First-principles data

PBEsol on rescaled r²SCAN geometries run on cubic PbSe (Fm-3m, no. 225), cleavage on the (100) plane, cleavage across an interplanar gap of 3.09 Å, exposing Pb and Se atoms on each side (remark: not checked against measurements) finished: relaxed work of separation (both faces together, in the 1×1 cell) = 0.529 J/m², rigid work of separation (both faces together, unrelaxed) = 0.617 J/m², peak traction (in rigid separation, estimated at r2SCAN's peak opening) = 5.03 GPa
RPBE on rescaled r²SCAN geometries run on hexagonal Ru (P6_3/mmc, no. 194), cleavage through a sheet of W on Ru sites in the (0001) plane, Γ_W = 3.95 nm⁻² (1 per 4 primitive 2D cells), cell charge q = 0, cleaved between atomic planes spaced by 2.13 Å (remark: not checked against measurements) finished: relaxed work of separation (both faces together) = 5.00 J/m²
r²SCAN run on cubic Ir (Fm-3m, no. 225), cleavage through a sheet of Fe on Ir sites in the (111) plane, Γ_Fe = 3.91 nm⁻² (1 per 4 primitive 2D cells), cell charge q = 0, cleaved between atomic planes spaced by 2.22 Å (remark: not checked against measurements) finished: relaxed work of separation (both faces together) = 5.11 J/m²
RPBE on rescaled r²SCAN geometries run on cubic NiGa (Pm-3m, no. 221), cleavage on the (111) plane, fracture surfaces ending in Ga and Ni layers respectively, originally 0.83 Å apart (remark: not checked against measurements) finished: relaxed work of separation (both faces together, in the 1×1 cell) = 2.30 J/m², rigid work of separation (both faces together, unrelaxed) = 2.74 J/m², peak traction (in rigid separation, estimated at r2SCAN's peak opening) = 16.3 GPa